Computed values

| compound | case | method | result |
|---|---|---|---|
| gaseous ScCl2(OiPr) | name: dichloro(isopropoxo)scandium | ωB97X-D3(BJ) | Sc–Cl interatomic distance (central atom to ligand) 2.306 Å; d(Sc–O) 1.817 Å; Cl–Sc–Cl valence angle 123 °; minimum Cl-Sc-O angle 118 °; maximum bond angle θ(Cl-Sc-O) 119 ° |
| pre-abstraction complex for ScCl3 + SiH3 → ScCl2 + SiH3Cl (gas phase) | spin doublet | ωB97X-D3(BJ) | scandium–chlorine distance for the bond that the reaction cleaves 2.29 Å; MBO of the Sc–Cl bond that breaks in the reaction 1.01; Si-Cl bond distance (bond that forms during the reaction) 3.34 Å; Mayer bond order (MBO) of the Si–Cl bond created during the reaction 0.05 |
| gaseous ScCl2(NEtMe) | name: dichloro(ethylmethylamido)scandium | ωB97X-D3(BJ) | Sc–Cl interatomic distance (central atom to ligand) 2.314 Å; d(Sc–N) 1.929 Å; Cl–Sc–Cl valence angle 126 °; θ(Cl–Sc–N) 117 ° |
| gaseous ScCl2(NHtBu) | - | PBE0-D3(BJ) | coordination bond length Sc-Cl, central atom to ligand 2.308 Å; coordination bond length Sc-N, central atom to ligand 1.938 Å; intrinsic atomic orbital charge on the central Sc 1.31 e; q(Sc) of the central atom from Bader analysis 1.99 e |